Within r2SCAN meta-GGA, a N–S defect pair (N_{i}–S_{C}) in 4H-silicon carbide (4H polytype, charge +1, C1 symmetry, local vibrational mode: the highest of 2 found about its light atoms, an asymmetric C-N-Si stretch) is found to have a harmonic ¹⁴N → ¹⁵N isotope shift for the defect N atom of -29.7 cm-1 and a Δν_harm (¹²C→¹³C, one C at 1.43 Å from defect N) of -11.6 cm-1.

A N–Ga defect pair (N_{As}–Ga_{As}) in zinc-blende gallium arsenide [No. 216] (charge -1, Cs symmetry, local vibrational mode: the 2nd highest of 3) was studied in r2SCAN meta-GGA (remark: a nearby empty level may soften the modes too much; the cell may be too small), where its harmonic ¹⁴N → ¹⁵N isotope shift for the defect N atom equals -14.3 cm-1.

Within r2SCAN meta-GGA, a Ga–C defect pair (Ga_{Ge}–C_{Ge}) in germanium-I (at the measured lattice, charge -1, C3v symmetry, local vibrational mode: the highest of 2, 2-fold degenerate) is found to have a Δω_harm (¹²C→¹³C at defect C) of -19.2 cm-1.

Within r2SCAN meta-GGA, a Mg–B defect pair (Mg_{Al}–B_{Al}) in wurtzite aluminum nitride [No. 186] (charge 0, Cs symmetry, local vibrational mode: the highest of 3, mainly a stretch of N-B) is found to have an isotopic shift Δν in the harmonic approximation (¹⁰B relative to ¹¹B at the B atom of the defect) of 32.2 cm-1 and a ν_harm(¹⁵N) − ν_harm(¹⁴N) for substitution of one N at a distance of 1.47 Å from the defect B of -10.5 cm-1.